{"formula": "zero-bias junction of FE Hf0.5Zr0.5O2(001) (Pca2_1) with N-terminated TiN(111) on both sides", "case": "8 cation planes thick, ordered alloy, rock-salt TiN strained to fit the film, abrupt single-domain model, polarization counted from cubic fluorite, with 1/2 O added and 1/2 H added for each outermost cation at its top interface, polarized away from the top interface", "xc": "PBEsol on r2SCAN+rVV10 geometries", "remark": "not checked against measurements; an electrode reconstructed; an electrode reconstructed in the reference capacitor; includes any change in the interface's reconstruction", "energy of OH addition to the stoichiometric interface with respect to O2 and H2 at 0 K, uncorrected [eV per OH added]": -3.48}